Computed values

When Mn at an interstitial site in diamond cubic Si (Fd3̄m) (spin-polarized, total moment 4 μB at charge state +1 and 3 μB at charge state 0) is calculated with HSE06 + one-dimensional multiphonon theory (remark: the carrier changes its orbital on the way; from an extrapolated curve; near or past the s-wave limit, so it only shows fast capture; such values missed their lab check badly, and real capture can be far faster), the direct NMP electron capture cross section, 300 K, charge state +1 is 1.8e-13 cm², the direct NMP electron capture cross section, 150 K, charge state +1 is 1.9e-13 cm², the direct NMP electron capture cross section, 450 K, charge state +1 is 1.6e-13 cm², the nonradiative electron capture coefficient at room temperature, direct multiphonon emission, for a center initially in charge state +1 is 3.6e-06 cm³/s and the E_a of the electron capture cross section around 300 K, defect initially in charge state +1 is 0.00 eV.